Calculated properties

According to r2SCAN, Au3PdIn (No. 156) has a ρ_calc of 13.64 g/cm3, a mean nearest-neighbour (NN) spacing of 2.699 Å, an a-axis length of 4.494 Å, a c-axis length of 5.653 Å and an avg. distance from Pd to its 11 NNs of 2.964 Å.
At the TM level, Rh3Ni (Pm-3m) shows a calculated energy gap of 0.00 eV.
At the r2SCAN level, W3Au (Pm-3n) shows a density of states within about 0.4 eV of the Fermi energy of 0.641 states/eV per atom.
According to HSE06+D3, a nanosheet of Sb2SSe2 (two layers, parallel, Se over Se) has a calculated energy gap of 0.84 eV.
According to MGGAC, MoRh2Al3 (No. 123) (remark: doubtful: the cells may be in different spin or electronic states, so their differences needn't come from the stated change) has a density of states within about 0.4 eV of the Fermi energy of 0.489 states/eV per atom.
According to OFR2, MoAs2 (Cmc21) (remark: doubtful: it includes the strain energy of another functional's geometry) has a heat of formation of -0.25 eV/atom.
According to PBEsol, Rb2SrCaAsP (No. 6) (2 + 2 superlattice) has a heat of formation of -0.77 eV/atom.
According to HSE06, NiPtGe4 (P2/m) (1 + 1 superlattice) has a calculated energy gap of 0.00 eV.